First-principles data

Q: What does RPBE on r2SCAN geometries give for vacancy-mediated migration of Si in cubic iridium (space group Fm-3m) (substituting for Ir, as a complex with a vacant Ir site) (remark: the same calculation in r2SCAN missed its lab check on differences between solutes)?
A: The activation energy of diffusion with equilibrium vacancies is 2.89 eV and the extrinsic diffusion activation energy (fixed vacancy concentration) is 1.41 eV.

Task: estimate the HSE06 + transition-state theory with r2SCAN prefactors result for H_i in a-In-Ga-O (In:Ga = 3:1) (simulation cell of 180 atoms, sample ID 6) (remark: a learned potential made the glass; the activation energy is too high, to judge by measurements).
Answer: lg(D / cm² s⁻¹) at 100 °C for q = +1 -15.1, lg(D / cm² s⁻¹) at 200 °C for q = +1 -12.5, lg(D / cm² s⁻¹) at 300 °C for q = +1 -10.8 and lg(D / cm² s⁻¹) at 400 °C for q = +1 -9.6

Task: estimate the rev-vdW-DF2 result for Sb in place of one Zr atom 1.1 Å below the Si-terminated ZrSi2(021) surface (axes c < a < b, Sb relaxes off the site).
Answer: vertical position of Sb above the clean surface's outermost atoms 0.90 Å, distance of Sb from the ideal lattice position 1.99 Å, nearest Sb–Si separation 2.70 Å, q_Bader(Sb) 0.11 e and Δr_max (host atoms) 0.50 Å

Task: estimate the LAK on r2SCAN geometries result for Sn-substituted Si₃Ge (P-4m2, 4.17% of the Si sublattice, dopant concentration 1.5×10²¹ cm⁻³) (ordered alloy, periodic array of neutral dopants, site beside 2 Si and 2 Ge, at the undoped r2SCAN lattice, site symmetry mm2, no spin-orbit coupling) (remark: not checked against measurements; another form is close in energy, and other methods may prefer it).
Answer: number of free carriers per dopant atom in the host bands 0.00

Q: What does optB88-vdW//r2SCAN+rVV10 give for the reaction O-H* + Ru(cymene)(chd) → O-Ru(cymene)(chd·H)* (Ru(cymene)(chd) = (1,3-cyclohexadiene)(p-cymene)ruthenium) on amorphous SiO₂ with 4.1×10¹⁴ OH/cm² (1.45 nm² supercell) (remark: r2SCAN+rVV10 missed its lab check on barriers; a lower path may exist; one patch of a glass that a learned potential made; the saddle may be that of another motion; the slab has a lower form)?
A: The reaction barrier from the adsorbed state is 0.58 eV and the apparent barrier (transition state vs. separated reactants) is -0.99 eV.

Q: What does r2SCAN+rVV10 give for the etch step *Ga + *AsH + HF(g) + HF(g) → *Ga-F + *AsH-H + HF(g) (HF splitting its H-F bond over Ga and AsH, with a second HF as the proton's relay) on GaAs(110), with one OH on each top Ga and one H on each top As (1.35 nm² cell) (remark: not checked against measurements; the surface is metastable, as it has a lower form)?
A: The total co-adsorption energy of the two molecules in the initial state, negative for binding is -1.86 eV, the energy change of reaction, separated reactants to products after desorption is 0.76 eV and the reaction energy from the separated reactants to the adsorbed products, before desorption is 0.21 eV.

Q: What does HSE06 give for Cr on W's site beside an adatom of H in free-standing monolayer 2H-WS2 (remark: may be a broken-symmetry spin state; such sites, shapes and spins missed their lab check)?
A: The overall spin moment when the charge is +1 is 0.0 μB and the overall spin moment when the charge is 0 is 1 μB.

Task: estimate the HSE06 + transition-state theory with r2SCAN prefactors result for oxygen vacancy (V_O) in amorphous indium gallium zinc oxide with In:Ga:Zn = 1:1:4 (mean across samples) (remark: a learned potential made the glass; not checked against measurements).
Answer: trap-limited defect diffusivity at 100 °C as log10(D in cm²/s), EF at the CBM, trapping in charge state 0 -21.8, trap-limited defect diffusivity at 200 °C as log10(D in cm²/s), EF at the CBM, trapping in charge state 0 -17.4, trap-limited defect diffusivity at 300 °C as log10(D in cm²/s), EF at the CBM, trapping in charge state 0 -14.6 and trap-limited defect diffusivity at 400 °C as log10(D in cm²/s), EF at the CBM, trapping in charge state 0 -12.6